Simulation summary

Re$_2$NbTi (C2/m); DFT (r2SCAN); average distance from Ti to its 8 nearest neighbors: 2.726 Å